LaSeBr (Pnma), (010) surface, 9.0 Å film by DFT (PBE) => CBM depth below vacuum 4.25 eV